[DFT (PBEsol)] antipolar o-ZrO2 (Pbca) containing 12.5 cation% Ge in successively filled adjacent cation layers perpendicular to [010] of the polar phase, fully relaxed Zr28Ge4O64 supercell (remark: not checked against measurements): pseudocubic lattice parameter, shortest axis = 4.995 angstrom, intermediate pseudocubic lattice parameter = 5.052 angstrom, long-axis lattice parameter of the pseudocubic cell = 5.215 angstrom
[r2SCAN meta-GGA] baddeleyite-type HfO2, hafnium-site iridium, net charge -3 e: Hf Bader charge (one atom, 4.2 Å from the defect center) = 2.62 e
[harmonic transition-state theory on rev-vdW-DF2] reaction RhCp(CO)* → Rh(CO)* + (Cp)* on Si-terminated MnP-type RhSi(011) (axes b < a < c) (remark: this method missed its lab check on barriers; a much lower path may exist; DFT didn't follow the whole path): log10 of the rate constant of the forward reaction in s⁻¹ at 200 °C = -0.7, log10 of the rate constant of the forward reaction in s⁻¹ at 300 °C = 1.4, log10 of the rate constant of the forward reaction in s⁻¹ at 400 °C = 2.9, log10(k_rev/s⁻¹) at 300 °C, per site at unit coverages = 3.5
[PBEsol + Landauer transport] tantalum at the symmetric [001] tilt boundary Σ13 (510) of bcc molybdenum, on Mo sites, solute coverage 1.32 atoms/nm² (remark: the same calculation in r2SCAN missed its lab check on pure metals' clean boundaries; may not be converged): solute-induced increase in specific grain boundary resistance = 0.002 fΩ m², RA = 0.562 fΩ m², electron reflection coefficient R (mean) = 41.7 %, area-normalised Landauer conductance, G/A = 0.7416 ×10¹⁵ S/m²
[DFT (PBEsol)] clean Si(001)-2×1, band of the scissor of PH2 bonded to Ge (one mode per cell) at the reacting site after the step PH3(g) → PH2* + H* (at the two atoms of one dimer (bare Ge and bare Ge)), 2.4 nm² cell (remark: not checked against measurements; the product may have lower forms): absolute IR intensity A per cell (E-field perpendicular to the surface) = 0.8 km/mol
[DFT-LDA] 4-layer stack of BN in Ab Ba Ab Ba stacking, site order: bottom to top, uppercase = anion (remark: not checked against measurements): valence band edge Ev relative to the vacuum above the top surface = -6.117 eV, conduction band edge Ec relative to the vacuum level on the upper side = -2.008 eV
[rev-vdW-DF2] Rh(acac) adsorbed on Al/Rh-terminated RhAl(110), acac: acetylacetonate: Bader charge on the adsorbate (net) = -2.01 e, adsorption-induced work function change at a coverage of one adsorbate per 1.01 nm² = -1.15 eV, wavenumber of the stiffest harmonic adsorbate mode = 3050 cm^-1
[r²SCAN-D4/SMD//B3LYP-D4 with 12 explicit outer waters] reaction [Hf(OH)6]²⁻ + HF ⇌ [HfF(OH)5]²⁻ + H2O in aqueous solution (remark: not checked against measurements, and ωB97M-V/SMD's mean absolute error on binding constants is 1.8 log units; a structure keeps a stray imaginary mode): log K at 25 °C = 8.6